Relaxed structures from a DFT study of one V atom on free-standing monolayer 1T-TiS2 with one S vacancy in the upper face

They can include metastable forms and reference structures, such as a clean host or a free molecule. Learned potentials proposed many of the starting structures, and made any amorphous part.

A slab (S31Ti16V), relaxed in r2SCAN+rVV10:
48
Lattice="13.645 0 0 -6.8225 11.8169 0 0 0 17" pbc="T T F"
V 11.926 0.992 6.449
S 3.547 2.046 7.488
S 6.824 7.722 7.488
S 6.84 1.976 7.611
S 10.145 2.021 7.579
S -1.692 4.914 7.643
S 1.689 4.936 7.644
S 5.137 4.912 7.613
S 8.531 4.905 7.611
S -3.398 7.853 7.583
S 0.002 7.877 7.598
S 3.392 7.885 7.644
S -1.678 10.833 7.583
S 1.721 10.825 7.644
S -5.172 10.864 7.631
S -0.053 1.916 7.766
S 5.136 10.905 7.767
Ti 2.032 1.118 8.811
Ti 6.87 9.498 8.811
Ti 5.244 0.987 9.037
Ti 8.59 6.781 9.037
Ti -1.71 6.941 9.002
Ti 1.698 6.898 9.026
Ti -3.414 9.849 8.96
Ti -0.044 9.828 9.002
Ti 8.443 0.937 9.099
Ti 6.843 3.927 9.081
Ti 3.467 4.021 9.058
Ti 10.232 4.036 9.099
Ti 0.005 4.053 9.108
Ti 5.074 6.804 9.058
Ti 3.315 9.786 9.108
Ti 11.618 1.17 9.181
S 3.373 0.02 10.359
S 1.696 2.858 10.365
S -1.745 8.885 10.419
S 5.196 8.919 10.365
S 8.492 8.886 10.359
S 5.122 2.949 10.452
S 8.52 2.959 10.456
S -0.017 5.947 10.476
S 3.379 5.927 10.492
S 6.83 5.906 10.452
S -3.393 5.967 10.499
S 1.663 8.858 10.476
S -0.042 11.772 10.499
S -1.713 3.009 10.551
S 3.36 11.796 10.551

A slab (S31Ti16V, net moment 3 μB), relaxed in r2SCAN+rVV10:
48
Lattice="13.645 0 0 -6.8225 11.8169 0 0 0 17" pbc="T T F"
V 13.641 0.002 6.463
S 3.557 2.056 7.537
S 10.081 2.058 7.533
S 6.821 7.708 7.537
S 0 7.878 7.648
S -0.005 1.965 7.67
S 6.818 1.992 7.654
S -1.708 4.945 7.653
S 1.705 4.945 7.657
S 5.139 4.911 7.655
S 8.507 4.916 7.654
S -3.396 7.868 7.659
S 3.393 7.868 7.658
S -5.134 10.842 7.685
S -1.69 10.823 7.659
S 1.685 10.824 7.653
S 5.118 10.838 7.67
Ti 2.028 1.177 8.873
Ti 11.612 1.173 8.867
Ti 6.818 9.472 8.873
Ti -1.704 6.89 9.045
Ti 1.698 6.898 9.037
Ti 0.004 9.848 9.045
Ti 5.225 0.983 9.108
Ti 8.425 0.983 9.099
Ti 6.827 3.936 9.135
Ti 3.466 4.034 9.103
Ti 10.184 4.029 9.099
Ti -0.006 4.061 9.096
Ti 5.062 6.799 9.103
Ti 8.584 6.8 9.108
Ti -3.293 9.779 9.103
Ti 3.302 9.792 9.096
S 3.345 0.026 10.41
S 10.289 0.028 10.413
S 1.691 2.893 10.412
S 11.943 2.892 10.412
S 5.162 8.906 10.412
S 8.472 8.906 10.41
S 5.116 2.957 10.507
S 8.523 2.957 10.508
S -3.379 5.929 10.536
S -0.001 5.916 10.502
S 3.373 5.931 10.535
S 6.82 5.908 10.507
S -1.705 8.862 10.511
S 1.698 8.86 10.502
S -0.002 11.779 10.537

A slab (S31Ti16V, net moment 3 μB), relaxed in r2SCAN+rVV10:
48
Lattice="13.645 0 0 -6.8225 11.8169 0 0 0 17" pbc="T T F"
S 3.536 2.04 6.954
S 10.026 2.099 6.958
S 6.828 7.633 6.959
S -0.025 1.965 7.063
S 6.792 1.985 7.091
S 5.116 4.887 7.09
S 8.486 4.899 7.084
S -1.729 4.953 7.095
S 1.718 4.961 7.081
S -3.402 7.847 7.102
S 0.003 7.882 7.118
S -5.134 10.812 7.068
S -1.667 10.823 7.087
S 3.416 7.9 7.157
S 1.73 10.824 7.16
S 5.275 10.924 7.634
Ti 1.955 1.134 8.207
Ti 11.678 1.356 8.245
Ti 7.002 9.436 8.247
Ti 5.21 0.973 8.539
Ti 8.438 1.018 8.533
Ti 0.005 3.979 8.46
Ti 3.442 4.025 8.529
Ti 10.15 4.052 8.531
Ti 5.097 6.795 8.53
Ti 8.58 6.764 8.535
Ti -1.712 6.891 8.508
Ti 1.659 6.866 8.525
Ti -3.381 9.843 8.468
Ti -0.048 9.827 8.53
Ti 6.803 3.924 8.573
Ti 3.248 9.753 8.588
S 3.308 0.043 9.812
S 1.688 2.852 9.808
S -1.694 2.938 9.896
S 5.093 2.944 9.939
S -0.012 5.887 9.928
S -5.13 8.888 9.898
S -1.733 8.875 9.931
S 10.211 0.136 9.983
S 8.501 2.976 9.957
S -3.379 5.932 9.991
S 3.373 5.883 9.965
S 6.822 5.88 9.953
S 1.676 8.848 10.02
S 5.222 8.776 9.982
V 5.443 11.022 10.046
S -0.041 11.801 9.971

A slab (S31Ti16V, net moment 1 μB), relaxed in r2SCAN+rVV10:
48
Lattice="13.645 0 0 -6.8225 11.8169 0 0 0 17" pbc="T T F"
S 4.826 10.666 6.596
S 9.999 2.229 7.161
S 6.926 7.54 7.154
S 3.404 7.709 7.162
S 1.554 10.912 7.163
S 8.457 4.884 7.341
S -0.031 7.863 7.33
S 3.445 1.992 7.441
S 6.705 2.008 7.352
S 5.089 4.805 7.355
S 1.644 4.838 7.455
S -1.677 4.925 7.463
S -3.399 7.906 7.462
S -1.811 10.824 7.453
S -0.121 1.64 7.796
S -5.461 10.901 7.783
Ti 3.333 9.804 8.272
V 5.786 11.221 8.39
Ti 8.381 1.047 8.621
Ti 5.1 6.74 8.623
Ti 11.474 1.726 8.741
Ti 1.72 6.94 8.695
Ti 7.234 9.081 8.723
Ti 0.044 9.84 8.699
Ti 10.106 4.168 8.829
Ti 8.657 6.673 8.831
Ti -1.683 6.91 8.822
Ti 5.18 0.954 8.91
Ti 2.015 1.163 8.928
Ti 6.779 3.915 8.881
Ti 3.414 4.012 8.912
Ti -0.019 4.127 9.006
Ti -3.26 9.744 9.004
S 5.24 9.188 9.781
S 3.751 11.756 9.787
S 1.836 8.939 9.994
S 8.512 2.9 10.177
S 6.766 5.923 10.178
S 3.44 6.041 10.184
S 0.127 11.778 10.186
S 1.699 2.973 10.343
S 5.129 2.964 10.299
S -3.338 5.955 10.338
S 0.08 6.027 10.286
S -1.566 8.878 10.286
S -3.401 11.804 10.344
S -1.794 3.197 10.404
S -4.96 8.673 10.396

A slab (S31Ti16V, net moment 3 μB), relaxed in r2SCAN+rVV10:
48
Lattice="13.645 0 0 -6.8225 11.8169 0 0 0 17" pbc="T T F"
S 5.992 11.205 5.698
V 6.569 11.649 7.583
S 0.054 2.071 8.033
S 9.97 2.128 8.126
S 3.485 2.06 8.159
S 6.641 2.065 8.209
S -1.789 4.989 8.327
S 1.692 4.984 8.312
S 8.39 4.985 8.334
S -1.724 10.793 8.34
S 5.042 4.922 8.381
S 3.361 7.786 8.387
S 6.731 7.784 8.378
S -3.468 7.871 8.382
S -0.053 7.884 8.394
S -5.194 10.743 8.395
S 1.824 10.841 8.553
Ti 11.796 1.603 9.271
S 5.078 11.124 9.262
Ti 1.949 1.127 9.453
Ti 8.166 1.151 9.542
Ti 5.051 0.978 9.738
Ti -0.032 4.043 9.684
Ti 10.06 4.095 9.734
Ti 3.384 4.011 9.799
Ti 6.706 4.022 9.818
Ti 1.551 6.787 9.818
Ti 8.531 6.828 9.841
Ti -1.778 6.915 9.764
Ti 3.254 9.461 9.834
Ti 6.853 9.5 9.802
Ti -3.425 9.813 9.821
Ti -0.104 9.874 9.789
Ti 5.076 6.782 9.919
S 1.598 2.829 11.02
S 3.273 0.046 11.085
S 6.795 0.054 11.139
S 8.474 2.882 11.103
S 11.865 2.912 11.076
S 5.032 2.944 11.174
S -0.101 5.862 11.221
S -1.744 8.862 11.223
S 3.302 5.825 11.269
S 6.799 5.852 11.302
S 10.212 5.905 11.251
S 1.628 8.8 11.274
S 5.067 8.796 11.259
S 8.498 8.847 11.271

A slab (S31Ti16V, net moment 3 μB), relaxed in r2SCAN+rVV10:
48
Lattice="13.645 0 0 -6.8225 11.8169 0 0 0 17" pbc="T T F"
S 0.353 2.154 6.649
S 9.832 2.045 6.908
S 3.659 2.106 6.979
S 1.836 5.008 7.107
S 6.793 7.741 7.11
S -3.414 7.78 7.114
S -5.177 10.825 7.08
S -1.667 10.817 7.112
S 6.77 1.99 7.24
S -1.734 4.78 7.151
S 8.443 4.896 7.177
S 5.176 4.977 7.244
S 0.003 7.827 7.167
S 3.443 7.95 7.33
S 1.729 10.803 7.266
Ti 11.97 1.677 7.533
S 5.169 11.177 7.601
Ti 2.026 1.159 8.114
Ti 0.193 3.999 8.424
Ti 6.951 9.562 8.361
Ti -3.395 9.793 8.435
Ti -1.718 6.789 8.535
Ti 8.456 0.944 8.646
Ti 5.186 0.964 8.624
Ti 3.491 4.047 8.631
Ti 10.075 3.957 8.552
Ti 8.574 6.792 8.618
Ti 1.686 6.868 8.635
Ti -0.115 9.763 8.559
Ti 6.791 3.927 8.733
Ti 5.089 6.828 8.701
Ti 3.182 9.778 8.804
S 12.046 2.432 9.672
S 3.272 0.025 9.784
S 1.7 2.796 9.794
S -1.789 8.811 9.941
S -5.119 8.9 9.911
V 5.144 11.773 9.86
S 8.547 2.939 10.05
S -0.036 5.797 9.957
S 10.264 5.849 10.01
S -0.127 11.757 10.031
S 5.085 2.932 10.064
S 3.38 5.915 10.104
S 6.829 5.935 10.091
S 1.557 8.793 10.117
S 5.266 9.249 10.087
S 2.951 11.704 10.351

A slab (S31Ti16V, net moment 1 μB), relaxed in r2SCAN+rVV10:
48
Lattice="13.645 0 0 -6.8225 11.8169 0 0 0 17" pbc="T T F"
S 5.127 10.464 6.684
S 9.97 2.236 6.897
S 6.808 7.599 6.989
S 3.529 2.058 7.144
S 3.387 7.729 7.149
S -3.381 7.865 7.122
S -5.127 10.875 7.096
S 6.795 2.048 7.194
S 8.44 4.938 7.212
S 0.032 7.887 7.205
S -1.619 10.879 7.157
S 1.797 10.9 7.177
S 5.062 4.845 7.276
S -1.69 4.93 7.271
S 1.649 4.879 7.362
Ti 11.42 0.669 7.556
S -0.211 1.791 7.615
Ti 6.851 9.481 8.138
Ti 2.041 0.986 8.391
Ti 3.437 9.641 8.431
Ti 8.458 1.136 8.548
Ti -3.381 9.843 8.501
Ti 10.174 4.142 8.649
Ti 8.571 6.853 8.585
Ti -1.716 7.049 8.604
Ti 0.066 9.918 8.561
Ti 5.236 0.988 8.654
Ti 6.804 3.98 8.727
Ti 5.058 6.754 8.67
Ti 1.662 6.87 8.662
Ti 3.416 3.956 8.76
Ti -0.123 4.139 8.823
S 10.78 0.186 9.676
S 5.242 8.95 9.799
S 8.434 8.961 9.824
V -0.713 1.464 9.894
S 6.926 0.001 10.024
S 8.556 2.954 10.045
S 1.82 8.949 9.969
S -1.681 8.957 9.987
S -3.422 11.801 9.962
S 1.485 2.66 10.096
S 5.113 2.933 10.115
S 3.38 5.928 10.132
S 6.827 5.94 10.071
S -3.427 6.066 10.062
S -0.008 6.061 10.153
S -1.831 3.373 10.316

A slab (S31Ti16V, net moment 3 μB), relaxed in r2SCAN+rVV10:
48
Lattice="13.645 0 0 -6.8225 11.8169 0 0 0 17" pbc="T T F"
S -5.133 10.438 6.663
S 3.674 2.262 6.919
S 6.815 7.599 6.98
S 10.122 2.063 7.1
S -3.398 7.725 7.105
S 3.374 7.859 7.117
S 1.623 10.88 7.112
S 5.138 10.883 7.08
S 6.845 2.061 7.164
S 8.552 4.849 7.224
S 5.167 4.959 7.233
S -0.044 7.897 7.163
S -1.82 10.922 7.159
S -1.665 4.854 7.33
S 1.672 4.914 7.266
Ti 2.271 0.619 7.555
S 0.256 1.763 7.599
Ti 6.814 9.484 8.127
Ti 11.623 1.022 8.35
Ti -3.456 9.629 8.432
Ti 3.349 9.864 8.431
Ti 5.228 1.145 8.547
Ti -0.097 9.919 8.532
Ti 8.432 1.002 8.606
Ti 8.571 6.76 8.634
Ti -1.715 6.903 8.633
Ti 5.07 6.853 8.613
Ti 1.67 7.037 8.559
Ti 6.836 3.985 8.717
Ti 10.182 3.997 8.696
Ti 3.424 4.072 8.659
Ti 0.053 4.161 8.802
S 2.881 0.16 9.683
S 8.393 8.939 9.804
S 5.2 8.975 9.786
V 0.767 1.465 9.869
S 1.695 8.956 9.94
S 3.445 11.796 9.91
S 6.745 0.002 9.995
S 3.413 6.055 10.031
S -1.786 8.943 9.954
S -1.467 2.634 10.085
S 5.088 2.95 10.051
S 8.54 2.932 10.083
S -3.393 5.925 10.102
S 6.805 5.951 10.065
S 0.015 6.064 10.121
S 1.827 3.388 10.337

A slab (S31Ti16V, net moment 1 μB), relaxed in r2SCAN+rVV10:
48
Lattice="13.645 0 0 -6.8225 11.8169 0 0 0 17" pbc="T T F"
S 0.005 2.304 6.589
S 3.762 2.055 7.131
S 9.901 2.035 7.166
S -1.848 5.012 7.155
S 1.849 5.017 7.151
S 6.826 2.05 7.33
S 5.208 5.009 7.345
S 8.439 5.004 7.342
S -0.003 7.911 7.32
S 6.819 7.838 7.432
S -3.458 7.971 7.44
S 3.454 7.976 7.449
S -1.725 10.807 7.447
S 1.719 10.805 7.458
S -5.355 11.088 7.76
S 5.335 11.11 7.806
Ti 0.002 4.029 8.264
V -0.004 1.196 8.383
Ti 3.536 4.028 8.61
Ti 10.107 4.037 8.613
Ti 2.573 1.01 8.686
Ti -1.676 6.859 8.688
Ti 1.673 6.857 8.687
Ti 5.371 0.984 8.814
Ti 8.264 0.978 8.823
Ti 11.062 1.02 8.763
Ti -0.006 9.819 8.811
Ti 6.823 3.988 8.87
Ti 5.055 6.853 8.903
Ti 8.586 6.854 8.9
Ti 6.822 9.49 8.919
Ti -3.248 9.768 8.988
Ti 3.236 9.77 9.004
S -1.472 2.696 9.788
S 1.496 2.681 9.764
S 0 5.758 9.986
S 5.078 2.995 10.165
S 8.569 2.994 10.169
S -3.314 5.818 10.177
S 3.311 5.815 10.174
S 6.822 5.891 10.289
S -1.654 8.736 10.273
S 1.638 8.732 10.279
S -5.1 8.861 10.334
S 5.097 8.856 10.336
S -0.012 11.731 10.327
S -3.178 11.782 10.37
S 3.144 11.765 10.411

A slab (S31Ti16V, net moment 3 μB), relaxed in r2SCAN+rVV10:
48
Lattice="13.645 0 0 -6.8225 11.8169 0 0 0 17" pbc="T T F"
S 0.062 2.65 6.395
S 1.907 4.986 7.421
S 8.374 5.027 7.426
S 6.799 7.828 7.427
V -0.053 0.779 7.458
S 10.018 2.034 7.488
S -1.789 4.862 7.524
S 5.185 4.978 7.538
S -0.033 7.883 7.531
S 3.384 7.881 7.502
S 5.111 10.858 7.456
S 6.72 2.013 7.581
S -3.424 7.958 7.567
S 1.607 10.843 7.578
S -1.755 10.855 7.65
S 3.485 1.984 7.655
S -5.173 11.047 7.756
Ti 0.202 3.851 8.515
Ti 9.919 4.138 8.731
Ti 11.266 0.778 8.849
Ti 6.811 9.579 8.797
Ti -1.694 6.791 8.925
Ti 1.709 6.942 8.916
Ti 8.279 1.02 9.023
Ti 3.472 4.023 8.964
Ti 5.056 6.865 8.982
Ti 8.518 6.956 8.972
Ti -0.029 9.826 8.959
Ti 3.307 9.792 8.959
Ti 5.207 1.004 9.117
Ti 6.709 3.994 9.051
Ti -3.334 9.783 9.077
Ti 2.101 1.149 9.264
S -0.384 1.625 9.626
S -0.012 5.712 10.159
S 8.572 3.034 10.342
S 10.215 5.864 10.321
S 5.134 8.958 10.309
S 1.844 3.196 10.395
S 3.399 6.006 10.399
S 6.788 5.977 10.389
S -1.727 8.787 10.412
S 1.641 8.814 10.385
S 8.442 8.936 10.37
S 5.167 3.023 10.486
S -0.028 11.749 10.502
S 3.209 11.741 10.483
S -3.343 11.799 10.605

A slab (S31Ti16V, net moment 3 μB), relaxed in r2SCAN+rVV10:
48
Lattice="13.645 0 0 -6.8225 11.8169 0 0 0 17" pbc="T T F"
S 1.802 5.067 6.489
S 8.357 5.067 6.488
S 3.409 2.03 6.601
S 6.75 2.032 6.598
S 5.08 5.014 6.584
S 3.393 7.946 6.606
S 6.768 7.945 6.605
S -3.446 7.957 6.633
S -0.04 7.958 6.635
S 5.081 10.757 6.562
S -1.743 10.896 6.634
S -0.096 2.042 6.724
S 10.256 2.042 6.727
S -1.744 4.925 6.671
S -5.139 10.899 6.654
S 1.654 10.901 6.653
Ti 0.254 4.169 7.797
Ti 9.903 4.169 7.797
Ti 11.903 0.748 7.854
Ti 1.79 1.108 7.985
Ti 8.363 1.112 7.978
Ti -1.747 6.907 8.027
Ti 5.084 6.88 8.022
Ti 1.707 7.053 8.043
Ti 8.451 7.053 8.042
Ti 3.273 9.835 8.023
Ti 6.88 9.831 8.032
Ti -0.085 9.898 8.048
Ti 5.075 1.014 8.093
Ti 3.474 4.009 8.059
Ti 6.687 4.011 8.059
Ti -3.415 9.897 8.051
S 1.636 3.066 9.383
S 8.521 3.062 9.382
S -0.023 5.897 9.387
S 10.179 5.898 9.389
S 3.385 5.968 9.446
S -0.03 0.142 9.484
S 3.36 0.072 9.471
S 6.795 0.072 9.466
S 10.193 0.139 9.484
S 5.077 2.996 9.502
S 6.771 5.969 9.45
S 5.078 8.839 9.509
S -5.125 8.934 9.511
S -1.744 8.894 9.465
S 1.635 8.935 9.504
V 5.083 10.869 10.512

A slab (S31Ti16V, net moment 3 μB), relaxed in r2SCAN+rVV10:
48
Lattice="13.645 0 0 -6.8225 11.8169 0 0 0 17" pbc="T T F"
S 6.828 7.51 6.563
S 3.381 7.719 6.838
S -3.341 7.868 6.838
S 6.831 1.993 6.932
S 8.528 4.875 6.913
S 0.027 7.828 6.893
S 1.741 10.826 6.879
S 5.135 10.765 6.927
S -1.652 10.858 6.888
S -5.093 11.002 6.897
S 3.439 2.016 7
S 5.137 4.779 6.98
S 10.288 2.073 7.178
S -1.552 4.817 7.188
S 1.602 4.762 7.191
Ti 6.926 9.443 7.664
Ti 3.372 9.657 8.126
Ti 8.566 6.844 8.243
Ti -3.384 9.828 8.193
Ti 8.378 0.925 8.279
Ti 1.697 6.823 8.339
Ti 5.149 6.794 8.265
Ti -1.683 6.973 8.344
Ti 0.003 9.781 8.302
Ti 5.221 0.952 8.39
S -0.388 1.407 8.427
Ti 6.842 3.916 8.439
Ti 10.169 4.285 8.438
Ti 2.019 1.06 8.455
Ti 3.481 3.989 8.527
Ti -0.051 4.015 8.9
V 5.576 11.172 9.223
Ti 11.073 1.808 9.273
S 5.292 8.867 9.504
S 8.394 8.966 9.483
S 6.856 5.924 9.721
S 1.759 8.831 9.689
S -1.734 8.941 9.714
S 8.657 2.868 9.814
S 3.465 5.97 9.795
S -3.468 6.191 9.82
S 0.035 11.747 9.789
S -3.384 11.751 9.805
S 5.22 2.924 9.857
S 0.03 6.092 9.944
S 3.402 11.593 9.934
S 1.856 2.939 9.973
S -1.855 3.631 10.437

A slab (S31Ti16V, net moment 1 μB), relaxed in r2SCAN+rVV10:
48
Lattice="13.645 0 0 -6.8225 11.8169 0 0 0 17" pbc="T T F"
S 0.009 2.219 6.938
S 9.999 2.024 7.047
S 6.571 2.064 7.037
S 3.327 7.705 7.036
S -5.007 10.63 7.011
S 4.82 10.853 7.01
V 6.811 11.799 6.953
S 3.362 2.028 7.142
S 8.407 4.938 7.139
S 6.77 7.758 7.116
S 5.011 4.89 7.16
S -1.802 4.988 7.156
S 1.654 4.963 7.177
S -3.449 7.842 7.213
S -0.069 7.869 7.215
S -1.765 10.809 7.201
S 1.628 10.869 7.19
Ti 11.861 1.387 8.238
Ti 8.129 1.156 8.332
Ti 3.298 9.529 8.292
Ti 5.001 0.987 8.614
Ti -0.121 4.013 8.575
Ti 3.351 4.007 8.642
Ti 6.672 4.011 8.619
Ti 10.067 3.984 8.561
Ti 1.565 6.814 8.614
Ti 5.078 6.797 8.603
Ti 8.52 6.78 8.613
Ti -1.766 6.851 8.615
Ti 6.849 9.502 8.593
Ti -0.019 9.872 8.607
Ti 1.877 1.147 8.661
Ti -3.327 9.743 8.651
S 13.491 0.003 9.359
S 8.444 2.871 9.928
S 11.851 2.944 9.94
S 1.742 8.896 9.943
S 4.984 8.914 9.87
S 6.815 0.044 9.963
S 1.619 2.982 10.019
S 5.041 2.972 10.03
S 3.341 5.914 10.037
S 10.183 5.884 10.044
S 8.478 8.834 10.029
S -3.503 11.783 10.022
S -0.07 5.924 10.056
S 6.766 5.901 10.053
S -1.717 8.863 10.062

A slab (S31Ti16V, net moment 3 μB), relaxed in r2SCAN+rVV10:
48
Lattice="13.645 0 0 -6.8225 11.8169 0 0 0 17" pbc="T T F"
S 3.556 2.078 6.812
S 10.066 2.087 6.795
S 6.817 7.714 6.794
S 5.115 10.857 6.831
S 0.012 1.972 6.86
S 6.81 2.034 6.938
S 5.143 4.921 6.94
S -1.731 4.951 6.938
S 1.722 4.959 6.925
S -3.424 7.884 6.941
S -0.025 7.89 6.937
S 3.397 7.859 6.905
S -5.131 10.881 6.861
S -1.69 10.866 6.928
S 1.657 10.868 6.905
S 8.507 4.939 6.955
Ti 11.732 1.139 7.974
Ti 1.96 1.157 8.049
Ti 6.83 9.632 7.975
Ti 3.33 9.83 8.18
Ti 8.461 1.045 8.343
Ti -0.013 3.945 8.289
Ti 5.112 6.844 8.342
Ti -1.715 6.915 8.345
Ti 1.665 6.901 8.339
Ti -3.433 9.876 8.295
Ti -0.038 9.855 8.345
Ti 5.212 1.002 8.38
Ti 6.809 3.956 8.431
Ti 10.182 4.018 8.374
Ti 3.446 4.051 8.377
Ti 8.547 6.849 8.376
S 10.318 0.029 9.677
S 3.314 0.069 9.658
S 11.99 2.819 9.662
S 1.691 2.879 9.655
S -0.01 5.896 9.74
S -1.747 8.902 9.744
S 1.736 8.906 9.712
S 5.16 8.961 9.674
S 8.41 9.014 9.664
S 5.112 2.98 9.795
S 8.539 2.964 9.797
S -3.399 5.944 9.798
S 3.379 5.953 9.778
S 6.811 5.955 9.796
S -0.001 11.806 9.782
V 5.697 11.193 10.206

A slab (S31Ti16V, net moment 3 μB), relaxed in r2SCAN+rVV10:
48
Lattice="13.645 0 0 -6.8225 11.8169 0 0 0 17" pbc="T T F"
S -0.022 1.959 6.828
S 3.551 2.055 6.791
S 10.05 2.055 6.794
S 6.802 7.699 6.809
S -1.761 4.948 6.903
S 1.716 4.946 6.901
S 5.134 4.903 6.936
S 8.468 4.902 6.935
S -3.432 7.847 6.926
S 3.389 7.847 6.923
S -0.023 7.894 6.935
S -5.164 10.82 6.856
S -1.717 10.84 6.94
S 1.67 10.841 6.936
S 5.12 10.821 6.855
S 6.8 1.979 6.953
Ti 1.895 1.085 7.971
Ti 11.705 1.086 7.973
Ti 6.801 9.543 8.045
Ti -0.025 4.017 8.178
Ti 3.451 3.968 8.337
Ti 10.149 3.967 8.341
Ti -1.73 6.922 8.343
Ti 1.679 6.924 8.336
Ti -0.023 9.845 8.343
Ti -3.447 9.851 8.293
Ti 3.401 9.854 8.286
Ti 5.164 0.99 8.374
Ti 8.436 0.99 8.372
Ti 6.802 3.941 8.428
Ti 5.039 6.807 8.374
Ti 8.561 6.801 8.377
S 3.219 0.027 9.662
S 10.379 0.024 9.66
S 1.645 2.871 9.67
S 11.958 2.868 9.674
S -0.021 5.861 9.709
S -1.759 8.879 9.741
S 1.713 8.878 9.737
S 5.176 8.913 9.651
S 8.42 8.913 9.655
S 5.072 2.942 9.792
S 8.525 2.94 9.794
S -3.401 5.915 9.78
S 3.357 5.914 9.774
S 6.799 5.9 9.792
S -0.024 11.788 9.796
V -0.018 1.293 10.209

A slab (S31Ti16V, net moment 2 μB), relaxed in r2SCAN+rVV10:
48
Lattice="13.645 0 0 -6.8225 11.8169 0 0 0 17" pbc="T T F"
S 9.943 2.14 6.583
S 0.171 1.954 6.83
S -1.686 5.017 6.8
S 1.55 10.907 6.825
S 5.139 4.902 6.923
S 8.47 4.939 6.891
S 1.762 4.965 6.862
S -0.031 7.934 6.879
S 3.433 7.899 6.852
S 5.038 10.903 6.859
S 3.457 1.957 7.001
S 6.715 2.026 6.983
S 6.935 7.862 7.152
S -3.427 8.051 7.163
S -1.907 10.829 7.171
Ti 11.712 1.327 7.684
Ti 3.227 9.906 8.086
Ti -0.004 4.004 8.165
Ti 10.218 4.036 8.202
Ti 8.462 1.065 8.271
Ti 5.013 6.792 8.264
Ti -1.643 6.885 8.316
Ti 1.667 6.936 8.269
Ti -0.057 9.886 8.324
Ti 1.87 1.219 8.433
Ti 3.43 4.034 8.378
Ti 6.821 3.959 8.43
Ti 8.764 6.667 8.438
S -5.801 10.777 8.368
Ti 5.155 1.009 8.537
Ti -3.364 9.769 8.871
V 5.609 10.967 9.119
Ti 7.118 8.698 9.248
S 10.361 0.151 9.502
S 11.96 2.856 9.467
S 8.567 2.987 9.706
S 0.05 5.88 9.685
S 1.709 8.929 9.662
S 6.908 0.03 9.791
S 1.639 3.025 9.781
S 5.124 3.057 9.845
S -3.197 5.74 9.809
S 3.36 5.98 9.761
S 6.808 6.034 9.805
S -1.535 8.807 9.921
S 4.916 8.913 9.925
S 3.448 0.14 9.965
S -4.602 8.409 10.418

A slab (S31Ti16V, net moment 5 μB), relaxed in r2SCAN+rVV10:
48
Lattice="13.645 0 0 -6.8225 11.8169 0 0 0 17" pbc="T T F"
S 9.946 2.147 6.587
S 0.182 1.953 6.836
S -1.676 5.024 6.802
S 3.435 7.903 6.839
S 1.557 10.917 6.819
S 5.042 10.907 6.849
S 5.146 4.905 6.93
S 8.48 4.945 6.89
S 1.768 4.965 6.861
S -0.018 7.947 6.864
S 3.465 1.962 7.001
S 6.724 2.041 6.988
S 6.936 7.858 7.146
S -3.415 8.07 7.152
S -1.892 10.845 7.164
Ti 11.719 1.327 7.681
Ti 3.231 9.902 8.075
Ti 0.005 4.003 8.16
Ti 10.229 4.039 8.212
Ti 8.474 1.073 8.269
Ti 4.994 6.806 8.26
Ti -1.636 6.9 8.314
Ti 1.649 6.942 8.267
Ti -0.052 9.886 8.312
S -5.789 10.77 8.349
Ti 1.888 1.21 8.435
Ti 3.438 4.041 8.382
Ti 6.832 3.983 8.442
Ti 8.791 6.678 8.424
Ti 5.169 1.018 8.533
Ti -3.375 9.777 8.857
V 5.618 10.962 9.108
Ti 7.122 8.685 9.241
S 10.373 0.15 9.495
S 11.969 2.853 9.468
S 8.579 2.988 9.708
S 0.054 5.871 9.685
S 1.713 8.933 9.658
S 6.916 0.032 9.781
S 1.643 3.022 9.775
S 5.132 3.063 9.846
S -3.182 5.744 9.805
S 3.366 5.981 9.764
S 6.822 6.049 9.797
S -1.533 8.813 9.908
S 4.917 8.912 9.912
S 3.459 0.144 9.963
S -4.592 8.417 10.413
